First-principles data

HSE06 run on cubic MgSc2S4 (#227), Mg monovacancy (V_Mg) finished: trap level Et − Ev (4+/3+) = 0.06 eV, trap depth Ec − Et (4+/3+) = 2.57 eV, trap level Et − Ev (3+/2+) = 0.08 eV, trap depth Ec − Et (3+/2+) = 2.55 eV, trap level Et − Ev (2+/2-) = 0.83 eV, trap depth Ec − Et (2+/2-) = 1.80 eV
r²SCAN with HSE06 band edges run on orthorhombic La2NBr2F (#72), F-on-N antisite (F_N), in the growth that favours it most (remark: further charges may be stable) finished: E_form at the VBM (q = +2) = -5.99 eV
r2SCAN run on CoTa0.5Sn1.5 (#140), random solid solution finished: enthalpy of mixing = 70.1 meV per atom, ΔH_mix/[x(1 − x)] = 0.561 eV per shared site, mass per unit volume = 10.52 g/cm3, relative volume deviation from Vegard's law = -1.0 %
r2SCAN run on tetragonal Sc4O5(0 0 1) slab (#87), outermost layer Sc4O5, subsurface Sc4O5 finished: surface formation energy = 1.10 J/m²
r2SCAN run on orthorhombic Y4RhPt3(0 1 0) slab (#25), outermost layer Y2Pt2, subsurface Y2RhPt finished: work function φ = 3.47 eV
HSE06 run on orthorhombic YAlGeO5(1 0 0) slab (#55), outermost layer 2 O, subsurface Ge, 2 O, Y and Al2O2, from the bulk band edges finished: valence band maximum below the vacuum level = 8.78 eV
r²SCAN with HSE06 band edges run on rhombohedral Ba6SrZr(BO3)6 (#148), O monovacancy (V_O), site 18f at 0.01 0.26 0.2 finished: unpaired-spin count for q = +2 = 0.00, unpaired-spin count for q = 0 = 0.00, unpaired-spin count for q = -1 = 1
r2SCAN run on orthorhombic SrSnO3(0 0 1) slab (#62), outermost layer 2 O, subsurface O finished: surface relaxation Δz of the outer O atoms (relative to the slab center, outward positive) = -0.23 angstrom
r2SCAN run on orthorhombic Er2Cu2O5(1 0 0) slab (#33), outermost layer half a plane of O, subsurface Cu, Er, half a plane of O, O, 2 O, Er, Cu, Cu, Er, 2 O, O, 2 O, Er, Cu, Cu, Er, 2 O, O, 2 O, Er, Cu, Cu, Er, 2 O and O finished: surface relaxation Δz of the outer O atoms (relative to the slab center, outward positive) = -0.12 angstrom
r²SCAN with HSE06 band edges run on orthorhombic CaMgGe (#62), As substitutional on Ge (As_Ge), in the growth that favours it most (remark: further charges may be stable) finished: defect formation energy E^f for a mid-gap Fermi level = 0.30 eV
r²SCAN+rVV10 run on tetragonal Ag3InAl2Se6(1 0 5) slab (#82), outermost layer InSe, subsurface Se, from the bulk band edges finished: valence band maximum below the vacuum level = 5.90 eV
r²SCAN+rVV10 with HSE06 band edges run on hexagonal W2SeS3 (#187), S monovacancy (V_S), site 2g at 0 0 0.31, in the growth that favours it most finished: E_form at the VBM (q = 0) = 2.12 eV, E_form at the VBM (q = -1) = 3.19 eV, E_form at the VBM (q = -2) = 4.44 eV
r2SCAN run on WC-type ZrTe(11-20) slab, outermost layer half a plane of ZrTe, subsurface ZrTe finished: average surface stress (fxx + fyy)/2 (positive in tension) = -0.6 N/m
r²SCAN with HSE06 band edges run on AgCuCdSiS4 (I-4), S vacancy, in the growth that favours it most finished: defect formation energy E^f for a mid-gap Fermi level = 1.81 eV
r²SCAN+U run on monoclinic Nb9WO25(1 0 0) slab (#5), outermost layer half a plane of O, subsurface NbO finished: surface relaxation Δz of the outer O atoms (relative to the slab center, outward positive) = -0.21 angstrom
r2SCAN run on CaAg2O4 (I41/a), self-trapped hole (remark: no self-trapped carrier was found) finished: self-trapping energy EST = 0.00 eV